Simulation summary

intermetallic Sc2PtPd in Fm-3m; r²SCAN+SOC; electronic density of states near the Fermi level (within about 0.2 eV): 0.574 states/eV per atom; ⟨vF⟩: 5.774 10⁵ m/s
CrTiZrN3 in I4mm; DFT-PBEsol; electronic density of states near the Fermi level (within about 0.2 eV): 0.372 states/eV per atom; spin polarisation near the Fermi level: -1.05 %; isotropic shear modulus μ (Hill approximation): 152.1 GPa; Hill Young's modulus EH: 380.2 GPa; C11: 468.6 GPa; C12: 174.4 GPa
intermetallic Fe2CoPt2Ni in P4mm; DFT-PBEsol; electronic density of states near the Fermi level (within about 0.2 eV): 1.008 states/eV per atom; spin polarisation near the Fermi level: -64.06 %; isotropic shear modulus μ (Hill approximation): 110.2 GPa; Hill Young's modulus EH: 285.0 GPa; C11: 440.9 GPa; C12: 93.75 GPa
titanium tantalum niobium carbide (TiTaNb2C3) in R3m; DFT-PBEsol; electronic density of states near the Fermi level (within about 0.2 eV): 0.522 states/eV per atom; isotropic shear modulus μ (Hill approximation): 107.7 GPa; Hill Young's modulus EH: 283.8 GPa; C11: 442.1 GPa; C12: 123.3 GPa; C13: 190.1 GPa
Mo3GeSi5 in Imm2; DFT-PBEsol; electronic density of states near the Fermi level (within about 0.2 eV): 0.090 states/eV per atom
neodymium cobalt arsenide (NdCo2As2) in I4/mmm; OFR2; electronic density of states near the Fermi level (within about 0.2 eV): 1.401 states/eV per atom; spin polarisation near the Fermi level: 64.94 %; maximum local spin moment: 2.586 μB
intermetallic AuAg8(1 0 0) in I4/mmm, 17.2 Å thick; DFT-r2SCAN; electronic density of states near the Fermi level (within about 0.2 eV): 0.318 states/eV per atom
FeIr2Rh in I4/mmm, (100) surface, 3.8 Å film; r²SCAN+rVV10; electronic density of states near the Fermi level (within about 0.2 eV): 1.192 states/eV per atom; spin polarisation near the Fermi level: -19.55 %; maximum local spin moment: 3.351 μB